{"compound": "diamond cubic silicon", "system": "B_i, spin state with total moment 0 μB for defect charge +1 and 1 μB for defect charge 0", "method": "DD-r2SCAN", "remark": "one charge is never the lowest (negative U)", "transition level above valence band (+1/0) [eV]": 0.89, "transition level below conduction band (+1/0) [eV]": 0.25, "experiment": "Si (Fd-3m): defect level below the conduction band = 0.13 eV (for B, interstitial B, single donor (0/+), negative-U)"}
{"compound": "amorphous GaZnO_x (Ga/Zn = 1/1)", "system": "O atom (bonded to 2 Ga and 2 Zn; to 2 Ga and 1 Zn without the defect; 2.82 Å from the defect) at an O vacancy (charge +2; the missing O was bonded to 1 Ga and 3 Zn; nearest metals Zn at 2.0 Å, Zn at 2.3 Å, Zn at 2.5 Å, Ga at 3.2 Å and Ga at 3.2 Å)", "method": "r²SCAN", "remark": "not checked against measurements; a learned potential made the glass; includes a lasting rearrangement of the glass; without the cell's charged background, about 0.2 eV higher per unit of positive charge; with the core hole its sign may differ", "initial-state O 1s binding-energy shift (relative to its element's mean in the defect-free film) [eV]": 0.84, "initial-state O 1s binding-energy shift (relative to the same atom without the defect) [eV]": 1.01}
{"compound": "a-InGaZnO4 obtained at a quenching rate of 3 K ps⁻¹", "system": "Ga atom (neighbours O at 1.87, 1.89 and 1.91 Å; H at 1.56 Å; nearest metal In at 2.91 Å; 1.53 Å from the defect) at an O vacancy holding one H (charge +1; as H on metal; the missing O was bonded to 1 Ga and 2 Zn; nearest metals Ga at 1.5 Å, Zn at 2.0 Å, Zn at 2.6 Å, Ga at 2.9 Å and Ga at 2.9 Å)", "method": "HSE06 on r2SCAN geometries", "remark": "such values missed their lab check; a learned potential made the glass; includes a lasting rearrangement of the glass; the sign means little, as η is near 1", "quadrupole coupling C_Q of ⁷¹Ga [MHz]": 21.9, "field-gradient asymmetry η": 0.90}
{"compound": "amorphous InZnO_x (In/Zn = 1/3)", "system": "Zn atom (bonded to 4 O; 3.90 Å from the defect) at an O vacancy (charge 0; the missing O was bonded to 1 In and 3 Zn; nearest metals Zn at 1.8 Å, Zn at 1.8 Å, Zn at 1.8 Å, In at 2.2 Å and Zn at 3.1 Å)", "method": "LAK on r2SCAN geometries", "remark": "such values missed their lab check; a learned potential made the glass; includes a lasting rearrangement of the glass", "quadrupole coupling C_Q of ⁶⁷Zn [MHz]": -19.3}
{"compound": "fivefold site of GaF3(01-12)", "system": "reaction Ga* + 3 F* + Zn(C2H5)2(g) → Ga vacancy + GaF2(C2H5)(g) + ZnF(C2H5)(g) at a top Ga atom (originally bonded to 5 F), periodic surface cell, 2.01 nm² in area", "method": "r2SCAN+rVV10", "remark": "this method missed its lab check on which materials etch", "overall reaction energy per atom removed [eV]": 4.03}
{"compound": "wurtzite GaN co-doped with Zn (25% of cation sites) and Ti (25% of cation sites)", "system": "zero pressure, one Ga24Zn12Ti12N48 SQS", "method": "r2SCAN+rVV10", "remark": "this method missed its lab check", "optical permittivity perpendicular to c": 6.50, "optical permittivity along c": 6.70}
{"compound": "Si27C18O45H54 model of organosilicate glass (SiCOH) with a methyl-to-silicon ratio of 2:3", "system": "reaction Si-CH3 + NH3 → Si-NH2 + CH4 of one molecule with one Si-CH3 bond, single typical site: bond length 1.84 Å, Si under attack with 3 O and 1 C neighbors, departing C with 3 H and 1 Si neighbors and angles to the bond of 109°, 111° and 113°", "method": "transition-state theory on r2SCAN+rVV10", "remark": "not checked against measurements; the glass is a bond-switching model; may be several orders of magnitude too high; no tunnelling or back reaction", "log10 of the rate constant in s⁻¹ (once the molecule is beside the bond, 25 °C)": -29.3, "log10 of the rate per bond in s⁻¹ (in equilibrium with the gas at 1 bar, 25 °C)": -31.6}
{"compound": "aluminum oxide (Al2O3)", "system": "Al recoil, corundum, PKA CN = 6 (O), N = 190 atoms, T = 0 K, impulse ~3° off [11-20] and 29° off a PKA→ligand vector, impact parameter b = 0.2 Å for the Al atom 4.8 Å ahead, one MD run with E_PKA = 42.8 eV", "method": "r2SCAN molecular dynamics", "time of the highest potential energy [fs]": 31.7, "distance of the struck atom from its site (at the highest potential energy) [Å]": 2.41, "closest Al-Al approach in the cell [Å]": 1.78, "closest Al-O approach in the cell [Å]": 1.25, "closest O-O approach in the cell [Å]": 1.73}
{"compound": "CH3C(CH)(CH3)NH2 on Ir(111)", "method": "rev-vdW-DF2", "net Bader charge on the adsorbate [e]": -0.01, "work function change on adsorption (one adsorbate per 1.03 nm²) [eV]": -1.31, "highest harmonic wavenumber of the adsorbate [cm-1]": 3390}
{"compound": "Pca2₁ ZrO2 with 12.5% Sc on cation sites and 6.25% F on anion sites", "system": "fully relaxed (zero stress), one Zr28Sc4O60F4 SQS realization, single ferroelectric domain, Voigt axes 1 ∥ long lattice vector and 3 ∥ P counted from fluorite", "method": "r²SCAN", "remark": "not checked against measurements", "elastic constant C11 [GPa]": 344, "elastic constant C22 [GPa]": 369, "elastic constant C33 [GPa]": 370, "elastic constant C23 [GPa]": 123, "elastic constant C13 [GPa]": 96, "elastic constant C12 [GPa]": 130}
{"compound": "a Si dangling bond (backed by three O) near the interface of SiO2 on the polar faces of 4H-SiC", "system": "4.6 Å into the amorphous SiO2 from interface 1, the Si face, (0001), of 4H-SiC against SiO2, total charge 0, reaction: Si-H + HF → Si-F + H2", "method": "r²SCAN", "remark": "one path at one site in one model; only H's modes are counted; not checked against measurements", "zero-point correction to the forward barrier (with hydrogen) [eV]": -0.131, "zero-point correction to the forward barrier (with deuterium) [eV]": -0.092, "zero-point correction to the reverse barrier (with hydrogen) [eV]": 0.062, "zero-point correction to the reverse barrier (with deuterium) [eV]": 0.044, "zero-point correction to the reaction energy (with hydrogen) [eV]": -0.192, "zero-point correction to the reaction energy (with deuterium) [eV]": -0.136}
{"compound": "nickel monosilicide (NiSi)", "space_group": "Pnma", "system": "freestanding [100]-oriented nanowire, 0.42 nm in diameter,, 6-atom Ni3Si3 repeat unit, axial transport at 300 K", "method": "RPBE on rescaled r2SCAN geometries", "remark": "not checked against measurements; partly reconstructed from the ideal cut; gapped, so only thermal carriers conduct and the value is very unsure", "ballistic conductance [G₀]": 0.0411, "ballistic conductance per cross-sectional area [×10¹⁵ S/m²]": 0.0221, "ratio to the bulk's ballistic conductance per area": 0.0347, "ratio to the bulk's conductivity (at the same constant relaxation time)": 0.0092}